Relaxed structures from a DFT study of interstitial O near the interface of amorphous Hf0.5Zr0.5O2 on amorphous SiO2

They can include metastable forms and reference structures, such as a clean host or a free molecule. Learned potentials proposed many of the starting structures, and made any amorphous part.

A periodic cell (Hf20O151Si35Zr20, charge +1, net moment 1 μB), relaxed in HSE06:
226
Lattice="11 0 0 0 11 0 0 0 24.4819" pbc="T T T"
Si 8.063 2.317 0.23
O 7.057 3.608 0.156
Hf 8.055 7.306 0.169
Zr 3.283 10.672 0.276
O 0.818 8.576 0.496
O 1.217 3.234 0.59
O 7.106 1.165 0.933
Hf 4.369 7.54 0.925
O 9.364 2.756 1.127
Zr 10.646 4.619 1.171
O 6.285 7.978 1.303
Hf 10.815 10.155 1.277
O 1.569 0.176 1.386
O 8.745 5.695 1.376
O 9.079 8.63 1.475
Zr 7.363 10.026 1.537
O 3.984 0.787 1.905
O 3.441 9.188 1.91
O 9.173 0.116 2.045
Zr 2.265 2.076 2.108
O 4.241 3.247 2.43
O 0.577 5.91 2.408
O 3.436 6.625 2.476
Hf 5.725 1.845 2.614
O 5.919 10.741 2.895
O 7.447 2.874 2.969
Hf 7.873 4.856 3.036
O 0.265 9 3.019
O 0.312 1.665 3.124
Hf 9.344 1.865 3.171
O 9.832 4.103 3.271
Hf 1.726 7.556 3.309
O 1.828 3.633 3.421
O 7.707 9.197 3.42
O 5.939 5.377 3.481
Zr 3.725 10.407 3.535
Zr 3.893 4.892 3.584
Zr 9.435 8.23 3.591
O 2.646 1.037 4.017
O 8.313 6.559 4.102
Zr 0.348 4.998 4.434
O 8.361 0.582 4.483
O 2.817 8.717 4.514
O 5.508 1.61 4.585
O 2.231 5.966 4.647
O 10.981 7.065 4.694
Zr 6.755 10.186 4.883
Hf 1.189 2.031 5.05
O 4.759 10.154 5.187
O 9.993 2.39 5.348
O 3.953 3.881 5.346
O 7.568 4.359 5.352
Zr 6.595 6.255 5.407
O 6.256 8.217 5.439
O 4.581 6.286 5.611
O 9.382 8.907 5.563
O 0.361 0.224 5.719
O 1.31 3.91 5.866
Hf 4.553 2.147 6.234
O 10.12 5.216 6.199
Hf 4.256 8.355 6.171
Zr 9.297 0.429 6.268
O 2.536 1.717 6.647
Zr 8.868 3.635 6.615
Hf 2.859 5.191 6.597
Zr 9.933 7.239 6.564
O 7.435 10.646 6.738
O 7.967 6.633 7.025
O 2.975 9.711 7.095
Zr 1.1 10.143 7.197
O 4.93 0.535 7.458
O 8.487 1.811 7.478
O 5.934 2.875 7.517
O 3.223 7.021 7.509
O 0.555 8.142 7.473
O 3.476 3.812 8.039
O 1.277 5.519 8.004
O 5.141 8.773 7.957
O 10.193 10.514 7.959
O 0.156 2.918 8.204
Zr 6.732 0.854 8.333
O 5.692 5.737 8.44
Zr 2.024 2.31 8.588
O 8.758 4.25 8.627
O 1.786 0.257 8.76
Hf 3.847 10.504 8.892
Hf 7.701 6.102 8.975
Hf 1.83 7.26 8.992
O 9.746 6.602 9.123
Hf 5.231 3.853 9.235
Zr 10.866 4.621 9.191
Hf 4.894 7.508 9.439
O 8.104 10.798 9.532
O 3.778 1.649 9.585
O 3.135 8.695 9.607
O 6.97 7.736 9.825
O 0.475 8.809 9.752
O 5.714 10.632 9.765
O 6.558 2.312 9.899
Zr 10.001 10.561 9.92
O 3.429 6.179 10.087
O 1.475 3.576 10.406
O 6.874 4.82 10.436
O 0.917 6.123 10.536
O 0.201 1.097 10.672
Hf 8.053 3.313 10.791
Zr 7.078 9.586 10.921
O 9.949 4.035 10.999
O 9.2 9.093 11.035
O 9.795 1.369 11.053
O 4.136 3.774 11.059
Zr 10.276 7.357 11.092
O 5.075 8.508 11.312
O 3.637 10.728 11.441
Hf 2.614 5.096 11.521
Hf 4.047 1.736 11.598
Hf 0.235 2.773 11.976
O 8.84 6.466 12.098
O 7.375 0.001 12.235
Si 4.121 9.428 12.266
O 2.286 2.028 12.498
O 7.846 2.591 12.575
O 0.401 7.645 12.652
O 5.457 1.669 12.912
O 7.203 8.241 13.045
Si 7.02 1.298 13.121
O 0.889 4.351 13.14
O 3.398 5.915 13.132
O 2.922 8.717 13.101
Si 8.286 7.089 13.475
O 5.17 9.848 13.462
O 0.161 1.804 13.726
Si 1.701 1.426 13.944
O 1.923 10.866 14.006
Si 0.033 7.584 14.22
Si 6.102 8.742 14.18
O 9.438 7.853 14.322
O 9.526 4.221 14.386
O 7.616 5.966 14.411
Si 2.279 9.375 14.447
Si 4.261 6.109 14.475
O 5.261 7.401 14.457
Si 0.116 4.601 14.59
O 7.387 0.984 14.662
O 5.014 4.684 14.703
O 0.347 6.161 14.88
O 2.598 2.147 15.044
O 0.924 8.686 14.963
Si 8.302 4.796 15.306
O 6.983 9.441 15.345
O 3.311 9.376 15.682
Si 7.581 10.9 15.826
O 0.571 3.835 15.924
O 7.124 3.822 15.864
O 3.43 6.354 15.861
Si 5.507 3.942 16.06
O 4.815 2.493 16.312
O 9.117 10.934 16.367
Si 3.283 2.023 16.505
O 9.073 5.407 16.577
O 0.224 1.43 16.982
O 6.724 0.308 17.125
O 3.038 0.546 17.07
Si 0.797 2.945 17.247
Si 3.3 9.972 17.185
O 4.986 4.832 17.323
Si 4.163 6.238 17.309
O 2.399 2.956 17.49
O 5.302 7.361 17.538
Si 9.924 0.654 17.582
O 4.707 9.85 17.886
Si 8.884 5.703 18.141
O 2.324 9.101 18.13
Si 6.125 10.404 18.3
O 9.076 1.8 18.382
O 7.598 6.584 18.354
O 3.075 6.518 18.468
O 0.072 3.475 18.595
O 6.985 9.072 18.634
O 10.168 6.513 18.653
Si 6.413 7.557 18.694
O 10.311 10.56 18.713
O 8.634 4.332 18.948
Si 9.615 3.093 19.208
Si 2.564 7.89 19.192
O 5.989 0.296 19.617
O 1.175 7.585 19.879
Si 10.641 7.202 20.021
O 5.867 7.15 20.164
Si 9.874 10.175 20.227
O 3.589 8.341 20.381
O 9.837 8.57 20.36
O 8.419 10.758 20.589
Si 7.005 0.482 20.835
O 9.644 2.84 20.819
O 7.177 2.064 21.025
O 10.441 6.13 21.228
Si 4.703 7.51 21.223
O 10.931 10.845 21.267
Si 8.36 2.822 21.806
O 3.974 6.194 21.824
O 7.826 4.287 22.215
O 6.315 10.877 22.151
O 5.411 8.405 22.4
Si 0.445 0.256 22.731
O 1.008 1.793 22.744
O 1.058 7.447 22.671
Si 10.684 6.534 22.776
O 2.624 4.03 22.919
O 5.22 4.15 22.859
Si 3.895 5.077 23.011
O 1.744 10.206 23.068
O 8.605 2.018 23.208
Si 6.123 9.657 23.151
Si 6.696 4.564 23.349
O 9.451 7.394 23.305
Si 1.633 8.588 23.611
Si 1.973 2.741 23.66
O 10.857 5.311 23.832
O 6.756 6.093 23.779
O 7.498 9.278 23.938
O 10.452 10.913 23.931
O 3.206 8.533 23.982
O 3.063 1.726 24.309
O 3.929 5.87 24.412
O 5.225 10.191 24.404

A periodic cell (Hf20O151Si35Zr20, charge -1, net moment 1 μB), relaxed in HSE06:
226
Lattice="11 0 0 0 11 0 0 0 24.4819" pbc="T T T"
O 7.012 3.671 0.095
Si 7.986 2.37 0.226
Hf 8.027 7.327 0.193
Zr 3.284 10.752 0.28
O 0.734 8.694 0.487
O 1.186 3.251 0.58
Hf 4.318 7.598 0.938
O 7.034 1.248 0.961
O 9.293 2.798 1.115
Zr 10.611 4.633 1.213
O 6.239 7.975 1.248
O 1.586 0.249 1.317
Hf 10.793 10.298 1.322
O 9.051 8.712 1.422
O 8.692 5.82 1.536
Zr 7.299 10.092 1.52
O 3.99 0.876 1.907
O 3.441 9.272 1.928
O 9.069 0.148 2.027
Zr 2.232 2.113 2.124
O 0.62 5.91 2.348
O 4.212 3.362 2.536
O 3.457 6.693 2.511
Hf 5.679 1.946 2.745
O 0.219 1.576 3.014
O 7.404 2.987 3.044
O 0.24 9.082 2.98
O 5.908 10.806 2.957
Hf 9.274 1.898 3.171
O 9.838 4.12 3.273
Hf 7.906 4.972 3.277
Hf 1.705 7.632 3.317
O 7.589 9.112 3.326
O 1.637 3.555 3.438
Zr 9.386 8.261 3.486
Zr 3.777 10.469 3.561
Zr 4.01 5.038 3.729
O 5.992 5.454 3.692
O 2.574 1.022 3.979
O 8.274 0.601 4.447
Zr 0.384 5.031 4.41
O 8.426 6.621 4.36
O 0.005 7.149 4.538
O 2.8 8.779 4.519
O 5.308 1.669 4.657
O 2.233 6.008 4.654
Zr 6.797 10.06 4.914
Hf 1.131 2.046 5.012
O 4.807 10.091 5.207
O 9.988 2.386 5.312
O 3.839 3.856 5.365
O 9.28 9.056 5.397
O 0.272 0.207 5.518
O 7.67 4.4 5.526
O 6.268 8.107 5.527
O 4.534 6.229 5.668
O 1.268 3.917 5.863
Zr 6.598 6.171 5.859
O 10.17 5.314 6.099
Zr 9.258 0.444 6.229
Hf 4.239 8.31 6.187
Hf 4.413 2.179 6.386
Zr 9.926 7.337 6.355
O 2.352 1.592 6.674
Zr 9.077 3.658 6.73
Hf 2.792 5.162 6.678
O 7.421 10.66 6.741
Zr 1.13 10.287 7.035
O 8.145 6.813 7.165
O 0.507 8.288 7.2
O 2.932 9.544 7.184
O 4.887 0.516 7.495
O 8.466 1.856 7.452
O 5.851 2.891 7.583
O 3.282 6.983 7.591
O 1.201 5.697 7.93
O 5.168 8.793 7.93
O 10.309 10.72 7.897
O 3.406 3.729 8.031
O 5.992 5.765 8.129
O 0.168 3.1 8.164
Zr 6.725 0.878 8.362
O 8.895 4.346 8.645
O 1.853 0.138 8.715
Zr 1.886 2.187 8.756
Hf 1.684 7.554 8.78
Hf 3.855 10.44 8.936
Hf 7.887 6.171 9.107
Hf 5.277 3.986 9.278
Zr 10.968 4.755 9.293
O 9.905 6.64 9.301
Hf 4.973 7.498 9.403
O 8.193 10.774 9.457
O 3.697 1.552 9.622
O 3.21 8.553 9.675
O 7.023 7.807 9.808
O 0.446 8.966 9.82
O 5.758 10.652 9.78
O 6.578 2.345 9.918
Zr 10.175 10.705 9.92
O 4.035 5.788 9.993
O 0.53 1.279 10.344
O 1.527 3.69 10.428
O 6.916 4.84 10.368
O 1.255 6.323 10.433
Hf 8.115 3.248 10.868
Zr 7.215 9.649 10.886
O 9.536 1.561 10.979
O 4.194 3.628 11.114
O 9.987 4.093 11.059
Zr 10.503 7.633 11.08
O 9.317 9.308 11.181
O 5.136 8.442 11.31
Hf 2.802 5.125 11.378
O 3.652 10.624 11.417
Hf 4.046 1.647 11.616
Hf 0.216 2.666 11.888
O 8.895 6.615 11.88
O 7.34 0.08 12.226
Si 4.164 9.341 12.245
O 2.278 1.914 12.493
O 7.71 2.687 12.672
O 0.525 7.392 12.728
O 5.383 1.615 13.025
O 7.275 8.27 13.003
O 3.429 5.912 13.083
O 2.97 8.63 13.1
Si 6.964 1.325 13.167
O 0.813 4.156 13.253
Si 8.346 7.065 13.308
O 5.187 9.801 13.456
O 0.089 1.612 13.613
Si 1.63 1.295 13.889
O 1.854 10.731 13.977
Si 6.16 8.71 14.129
O 7.634 5.886 14.164
Si 0.075 7.398 14.261
O 9.485 7.724 14.267
Si 4.287 6.11 14.424
O 5.339 7.356 14.409
Si 2.276 9.263 14.425
O 9.475 4.136 14.562
O 7.398 0.967 14.69
Si 0.08 4.455 14.664
O 4.983 4.663 14.668
O 0.329 6.01 15.016
O 0.966 8.523 14.988
O 2.484 1.983 15.058
Si 8.221 4.858 15.276
O 7.011 9.396 15.326
O 3.309 9.329 15.664
O 3.504 6.399 15.839
Si 7.58 10.853 15.818
O 7.074 3.862 15.864
O 0.5 3.696 16.026
Si 5.458 3.905 16.013
O 4.8 2.436 16.188
O 9.109 10.857 16.382
Si 3.29 1.937 16.451
O 8.776 5.701 16.545
O 0.275 1.267 17.038
O 6.691 0.225 17.116
O 3.199 0.483 17.106
Si 3.332 9.898 17.165
Si 0.83 2.792 17.299
O 4.877 4.721 17.3
Si 4.24 6.218 17.279
O 2.437 2.847 17.483
O 5.547 7.15 17.491
Si 9.938 0.532 17.599
O 4.739 9.617 17.853
Si 8.874 5.691 18.143
O 2.29 9.128 18.13
Si 6.124 10.275 18.269
O 9.1 1.675 18.407
O 3.204 6.617 18.449
O 10.225 6.413 18.636
O 7.052 8.989 18.6
O 0.157 3.281 18.689
O 8.717 4.201 18.718
O 10.29 10.43 18.729
O 7.697 6.493 18.831
Si 6.474 7.483 18.77
Si 9.643 2.991 19.189
Si 2.565 7.923 19.187
O 5.947 0.155 19.594
O 1.194 7.495 19.838
Si 10.659 7.125 20.015
O 5.745 7.231 20.183
Si 9.847 10.1 20.252
O 3.502 8.432 20.424
O 9.866 8.494 20.383
O 8.369 10.647 20.593
Si 6.965 0.404 20.805
O 9.576 2.836 20.806
O 7.147 1.99 20.942
O 10.465 6.092 21.252
Si 4.605 7.58 21.257
O 10.862 10.85 21.279
Si 8.273 2.794 21.768
O 3.867 6.257 21.823
O 7.713 4.263 22.108
O 6.255 10.875 22.141
O 5.331 8.436 22.444
Si 0.406 0.305 22.73
O 0.979 1.84 22.709
O 1.013 7.493 22.702
O 5.152 4.223 22.823
Si 10.647 6.561 22.798
O 2.56 4.091 22.916
Si 3.826 5.138 23.012
O 1.705 10.261 23.038
O 8.504 2.031 23.191
Si 6.09 9.673 23.172
Si 6.648 4.606 23.289
O 9.397 7.417 23.282
Si 1.94 2.777 23.648
Si 1.572 8.667 23.625
O 6.78 6.132 23.696
O 10.423 0.014 23.945
O 10.783 5.347 23.869
O 7.477 9.303 23.92
O 3.145 8.609 24.007
O 3.07 1.777 24.244
O 3.887 5.934 24.405
O 5.237 10.228 24.443

A periodic cell (Hf20O151Si35Zr20, charge +2), relaxed in HSE06:
226
Lattice="11 0 0 0 11 0 0 0 24.4819" pbc="T T T"
Hf 8.025 7.352 0.092
Si 7.999 2.322 0.218
O 7.023 3.645 0.178
Zr 3.255 10.697 0.226
O 0.728 8.615 0.477
O 1.179 3.222 0.554
Hf 4.327 7.555 0.876
O 7.046 1.194 0.966
O 9.306 2.753 1.115
Zr 10.632 4.604 1.101
O 8.743 5.725 1.272
O 6.24 7.996 1.277
Hf 10.779 10.216 1.293
O 1.565 0.18 1.366
O 8.989 8.631 1.487
Zr 7.281 10.012 1.562
O 3.965 0.818 1.872
O 3.402 9.194 1.888
O 9.085 0.084 2.076
Zr 2.223 2.074 2.076
O 0.572 5.883 2.343
O 4.204 3.271 2.485
O 3.413 6.642 2.451
Hf 5.687 1.87 2.652
Hf 7.854 4.902 2.867
O 5.859 10.76 2.927
O 7.395 2.923 3.015
O 0.217 9.003 2.991
O 0.23 1.579 3.072
Hf 9.275 1.861 3.173
O 9.758 4.128 3.221
Hf 1.651 7.526 3.239
O 1.667 3.554 3.416
O 5.955 5.397 3.452
O 7.573 9.153 3.487
Zr 3.703 10.418 3.472
Zr 3.943 4.969 3.602
Zr 9.367 8.257 3.565
O 2.611 1.028 3.975
O 8.253 6.531 4.048
Zr 0.292 4.958 4.381
O 8.303 0.573 4.51
O 2.761 8.681 4.508
O 5.495 1.588 4.644
O 2.171 5.926 4.59
O 10.929 7.049 4.585
Hf 1.15 2.018 4.99
Zr 6.687 10.206 4.957
O 4.678 10.136 5.164
O 9.954 2.406 5.303
O 3.906 3.832 5.333
O 4.54 6.268 5.425
Zr 6.596 6.275 5.391
O 9.393 8.95 5.514
O 0.345 0.211 5.643
O 7.411 4.408 5.631
O 6.137 8.254 5.725
O 1.25 3.877 5.86
O 10.093 5.238 6.144
Hf 4.097 8.309 6.062
Zr 9.304 0.416 6.263
Hf 4.527 2.134 6.273
Hf 2.773 5.131 6.528
Zr 10.043 7.294 6.492
O 2.496 1.649 6.65
Zr 8.869 3.666 6.652
O 7.428 10.688 6.805
O 8.052 6.832 6.95
Zr 1.181 10.176 7.109
O 3.087 9.734 7.196
O 3.063 6.992 7.293
O 0.68 8.175 7.282
O 4.995 0.516 7.521
O 8.535 1.84 7.481
O 5.895 2.841 7.599
O 10.3 10.498 7.902
O 3.436 3.784 8.017
O 1.22 5.48 7.996
O 0.108 2.918 8.228
O 5.782 5.748 8.296
Zr 6.848 0.958 8.412
O 4.736 8.49 8.509
Zr 1.979 2.314 8.583
O 8.671 4.388 8.668
O 1.752 0.252 8.796
Hf 7.81 6.28 8.809
Hf 1.8 7.211 8.874
Hf 3.92 10.65 8.977
O 9.847 6.649 9.06
Hf 5.191 3.949 9.19
Zr 10.799 4.602 9.255
O 3.537 8.547 9.346
O 8.305 10.884 9.534
O 3.758 1.661 9.619
O 7.086 7.865 9.79
O 5.829 10.71 9.78
O 0.672 8.714 9.876
Zr 10.336 10.483 9.895
O 6.667 2.644 9.992
Hf 5.157 7.121 10.016
O 3.421 6.077 10.076
O 1.404 3.485 10.437
O 6.485 5.281 10.546
O 0.935 6.023 10.49
Zr 7.311 9.735 10.87
O 9.83 3.871 11.001
Zr 10.485 7.456 11.05
O 9.352 9.15 11.045
O 0.459 0.75 11.144
O 4.069 3.77 11.094
Hf 7.819 3.834 11.097
O 10.027 1.117 11.168
O 3.703 10.704 11.416
O 5.05 8.447 11.48
Hf 2.521 5.048 11.606
Hf 4.003 1.782 11.661
O 8.852 6.399 11.841
Hf 0.194 2.67 11.993
O 7.411 0.118 12.228
Si 4.169 9.478 12.379
O 2.298 2.048 12.626
O 7.751 2.744 12.679
O 0.573 7.387 12.669
O 5.43 1.687 12.939
O 7.293 8.25 12.923
O 0.874 4.342 13.127
O 3.432 5.96 13.111
Si 7.007 1.368 13.158
Si 8.325 7.008 13.247
O 2.953 8.796 13.19
O 5.264 9.9 13.516
O 0.145 1.929 13.852
Si 1.649 1.412 14.035
O 1.672 10.834 13.95
O 7.608 5.857 14.122
O 9.498 7.684 14.128
Si 6.236 8.747 14.115
Si 0.098 7.43 14.207
O 5.37 7.417 14.375
O 9.541 4.228 14.488
Si 4.316 6.167 14.455
Si 2.178 9.418 14.482
Si 0.147 4.521 14.631
O 7.411 1.011 14.674
O 5.007 4.712 14.688
O 0.407 6.069 14.982
O 0.888 8.6 14.957
O 2.625 1.928 15.17
Si 8.262 4.881 15.259
O 7.155 9.414 15.261
O 3.176 9.569 15.723
O 7.124 3.885 15.842
Si 7.654 10.889 15.798
O 3.556 6.491 15.862
O 0.604 3.754 15.963
Si 5.51 3.958 16.041
O 4.878 2.487 16.262
O 9.187 10.94 16.332
O 8.818 5.75 16.497
Si 3.379 2.002 16.599
O 0.335 1.351 17.031
O 6.747 0.227 17.08
Si 0.875 2.884 17.295
O 4.925 4.786 17.311
Si 4.294 6.284 17.305
Si 3.341 10.009 17.262
O 3.287 0.6 17.356
O 2.475 2.975 17.516
O 5.618 7.188 17.5
Si 9.994 0.6 17.579
O 4.795 9.617 17.773
Si 8.922 5.737 18.104
O 2.334 9.208 18.228
Si 6.156 10.3 18.241
O 9.134 1.728 18.38
O 3.256 6.682 18.467
O 10.3 6.433 18.559
O 7.09 9.036 18.618
O 0.155 3.38 18.655
O 8.717 4.25 18.672
O 10.325 10.482 18.698
O 7.784 6.567 18.818
Si 6.536 7.524 18.784
Si 9.647 3.052 19.164
Si 2.606 7.962 19.235
O 5.951 0.202 19.548
O 1.224 7.521 19.854
Si 10.685 7.147 19.951
O 5.809 7.247 20.196
Si 9.847 10.112 20.202
O 9.865 8.504 20.308
O 3.545 8.425 20.488
O 8.38 10.685 20.554
Si 6.964 0.42 20.77
O 9.557 2.889 20.784
O 7.131 2.004 20.959
O 10.459 6.09 21.171
Si 4.659 7.546 21.271
O 10.854 10.817 21.274
Si 8.268 2.808 21.761
O 3.941 6.199 21.812
O 6.253 10.839 22.093
O 7.717 4.266 22.181
O 5.373 8.374 22.499
Si 0.38 0.272 22.717
O 0.951 1.806 22.701
Si 10.661 6.526 22.712
O 1.015 7.468 22.653
O 2.564 4.043 22.884
O 5.153 4.145 22.892
Si 3.834 5.084 22.995
O 1.683 10.231 23.058
O 8.504 2.022 23.184
O 9.41 7.377 23.227
Si 6.092 9.673 23.155
Si 6.635 4.571 23.349
Si 1.927 2.742 23.61
Si 1.561 8.618 23.599
O 10.837 5.308 23.78
O 6.71 6.102 23.777
O 7.48 9.324 23.934
O 3.138 8.568 23.972
O 10.409 10.972 23.951
O 3.025 1.732 24.257
O 3.851 5.886 24.394
O 5.207 10.221 24.413

A periodic cell (Hf20O150Si35Zr20), relaxed in r2SCAN:
225
Lattice="11 0 0 0 11 0 0 0 24.4819" pbc="T T T"
O 5.216 10.123 0.013
O 6.985 3.613 0.122
Si 7.977 2.317 0.226
Hf 8.033 7.287 0.192
Zr 3.249 10.711 0.249
O 0.704 8.618 0.474
O 1.18 3.221 0.567
Hf 4.325 7.576 0.908
O 7.03 1.183 0.975
O 9.291 2.746 1.112
Zr 10.614 4.605 1.204
O 1.558 0.198 1.329
O 6.25 7.942 1.311
Hf 10.773 10.219 1.316
O 8.697 5.709 1.436
O 9.034 8.633 1.495
Zr 7.292 10.017 1.562
O 3.975 0.818 1.882
O 3.354 9.184 1.937
O 9.084 0.103 2.066
Zr 2.231 2.093 2.096
O 0.563 5.942 2.394
O 4.228 3.284 2.497
O 3.448 6.645 2.47
Hf 5.688 1.881 2.725
O 0.234 1.594 3.027
O 7.397 2.936 3.021
O 0.262 9.045 3.007
O 5.85 10.74 2.964
Hf 9.278 1.874 3.167
Hf 7.888 4.928 3.163
O 9.826 4.093 3.279
Hf 1.717 7.593 3.293
O 1.673 3.573 3.409
O 7.626 9.17 3.446
Zr 3.731 10.414 3.539
O 5.982 5.42 3.581
Zr 9.41 8.274 3.621
Zr 3.997 4.988 3.65
O 2.601 1.015 3.989
O 8.384 6.579 4.254
Zr 0.351 5.032 4.442
O 8.26 0.619 4.481
O 2.246 5.961 4.633
O 2.817 8.702 4.556
O 5.415 1.599 4.689
O 0.048 7.157 4.692
Hf 1.123 2.032 4.983
Zr 6.72 10.165 4.955
O 9.987 2.376 5.332
O 3.88 3.784 5.328
O 4.706 10.126 5.269
O 0.265 0.172 5.451
O 7.606 4.366 5.484
O 6.258 8.167 5.529
O 4.562 6.217 5.572
O 9.359 9.032 5.562
Zr 6.642 6.188 5.74
O 1.294 3.875 5.858
O 10.13 5.271 6.138
Zr 9.278 0.415 6.246
Hf 4.269 8.285 6.153
Hf 4.439 2.115 6.37
Hf 2.856 5.093 6.595
Zr 10.03 7.325 6.563
O 2.336 1.483 6.679
Zr 8.999 3.644 6.706
O 7.418 10.666 6.8
Zr 1.216 10.418 7.025
O 8.139 6.831 7.106
O 2.83 9.279 7.278
O 4.887 0.487 7.544
O 8.482 1.835 7.513
O 0.41 8.503 7.524
O 5.864 2.863 7.576
O 3.492 6.846 7.611
O 1.196 5.816 7.715
O 10.463 -0.001 7.954
O 3.42 3.732 8.014
O 5.153 8.852 7.972
O 6.019 5.8 8.116
O 0.205 3.108 8.168
Zr 6.742 0.935 8.4
Hf 1.905 7.566 8.536
O 8.896 4.392 8.62
O 1.95 0.069 8.776
Zr 1.937 2.188 8.828
Hf 3.878 10.412 9.014
Hf 7.902 6.213 9.063
O 9.936 6.748 9.136
Zr 10.989 4.801 9.173
Hf 5.302 4.009 9.29
Hf 5.041 7.481 9.385
O 3.78 1.606 9.622
O 8.218 10.74 9.569
O 3.212 8.517 9.737
O 7.085 7.888 9.791
O 6.634 2.435 9.939
O 5.751 10.763 9.899
Zr 10.201 0.186 9.955
O 4.073 5.802 9.988
O 1.319 6.47 10.264
O 0.825 1.398 10.419
O 1.546 3.838 10.383
O 6.899 4.954 10.363
O 10.489 9.4 10.801
O 9.463 1.831 10.936
Zr 7.09 9.716 10.918
Hf 8.129 3.371 10.955
O 10.02 4.336 11.021
O 4.216 3.673 11.139
Zr 10.631 7.469 11.068
O 5.163 8.481 11.274
Hf 2.837 5.177 11.371
O 3.621 10.635 11.364
Hf 4.05 1.682 11.628
Hf 0.207 2.778 11.812
O 8.881 6.795 11.782
Si 4.149 9.361 12.207
O 7.552 0.088 12.28
O 2.335 2.019 12.541
O 7.669 2.787 12.745
O 0.599 7.122 12.734
O 5.449 1.529 12.949
O 7.307 8.353 12.988
O 3.441 5.99 13.062
O 2.976 8.642 13.066
Si 7.043 1.346 13.176
O 0.821 4.185 13.269
Si 8.362 7.127 13.272
O 5.21 9.843 13.381
O 0.059 1.653 13.502
Si 1.589 1.315 13.836
O 1.774 10.731 13.837
O 7.653 5.918 14.075
Si 6.166 8.768 14.117
O 9.552 7.733 14.188
Si 0.129 7.316 14.261
Si 4.294 6.167 14.411
O 5.361 7.406 14.378
Si 2.258 9.31 14.37
O 9.46 4.164 14.528
O 4.971 4.707 14.623
O 7.396 1.015 14.726
Si 0.072 4.433 14.684
O 0.991 8.496 14.919
O 2.405 1.883 15.096
O 0.321 5.979 15.115
Si 8.201 4.888 15.229
O 6.997 9.443 15.324
O 3.285 9.445 15.607
O 7.052 3.888 15.803
O 3.521 6.467 15.828
Si 7.584 10.889 15.847
O 0.432 3.616 16.028
Si 5.434 3.916 15.959
O 4.775 2.442 16.091
Si 3.283 1.93 16.446
O 9.122 10.851 16.377
O 8.718 5.753 16.504
O 0.306 1.206 17.09
Si 3.352 9.918 17.148
O 6.708 0.241 17.161
O 3.274 0.51 17.184
Si 0.829 2.753 17.316
O 4.836 4.705 17.257
Si 4.249 6.223 17.27
O 2.438 2.867 17.463
O 5.593 7.102 17.482
Si 9.946 0.489 17.623
O 4.774 9.558 17.774
Si 8.873 5.678 18.105
O 2.309 9.132 18.101
Si 6.127 10.241 18.272
O 9.102 1.632 18.428
O 3.218 6.625 18.445
O 8.725 4.166 18.627
O 10.239 6.383 18.593
O 7.078 8.963 18.587
O 0.163 3.248 18.71
O 10.252 10.358 18.737
Si 6.5 7.455 18.774
O 7.722 6.461 18.868
Si 9.634 2.971 19.18
Si 2.563 7.931 19.175
O 5.895 0.071 19.628
O 1.176 7.516 19.81
Si 10.651 7.091 19.985
O 5.742 7.223 20.178
Si 9.797 10.04 20.261
O 3.494 8.43 20.426
O 9.82 8.432 20.392
O 8.322 10.594 20.617
Si 6.921 0.362 20.829
O 9.534 2.845 20.799
O 7.112 1.953 20.94
O 10.471 6.037 21.215
Si 4.596 7.56 21.25
O 10.812 10.801 21.287
Si 8.236 2.768 21.765
O 3.856 6.23 21.807
O 7.68 4.236 22.136
O 6.224 10.862 22.194
O 5.33 8.392 22.459
Si 0.354 0.266 22.733
O 0.925 1.805 22.709
O 1.002 7.454 22.665
O 5.122 4.186 22.848
Si 10.647 6.503 22.764
O 2.529 4.062 22.89
Si 3.797 5.112 22.998
O 1.662 10.226 23.043
O 8.48 1.988 23.184
Si 6.083 9.629 23.197
Si 6.616 4.568 23.323
O 9.388 7.347 23.271
Si 1.911 2.746 23.619
Si 1.547 8.618 23.608
O 10.815 5.298 23.847
O 6.732 6.098 23.751
O 7.481 9.26 23.938
O 3.126 8.574 23.981
O 10.379 10.967 23.96
O 3.043 1.737 24.213
O 3.848 5.912 24.395
